DFT results

Formula & Symmetry & Method & Remark & Result \\
\hline
AuPt$_{2}$W & P4/mmm, no. 123 & DFT-r2SCAN & metallic, and in good metals electrons carry most of the heat & Pugh's ratio B/G 3.06; longitudinal wave velocity 4.07 km/s; shear sound velocity 1.94 km/s; average acoustic velocity 2.18 km/s; Debye temperature θ$_{D}$ 259 K; κ$_{ph}$,min 0.70 W m-1 K-1 \\
Sr2MgPd4Ga3 & P-4m2 & DFT-r2SCAN & - & mean atomic volume 20.4 Å^3/atom \\
In$_{5}$Pd$_{6}$Ti & Cmmm, no. 65 & DFT-r2SCAN & - & volume-normalized absorption cross section of a small nanosphere in water (400–700 nm) 20 μm²/μm³; volume-normalized absorption cross section of a small nanosphere in water (700–1350 nm) 4.4 μm²/μm³ \\
HfRh$_{2}$Sr$_{4}$O$_{9}$ & P321, no. 150 & r2SCAN + spin-orbit coupling & - & spin splitting of the valence band 0.00 meV; spin-orbit-induced spin splitting in the conduction band 2 meV \\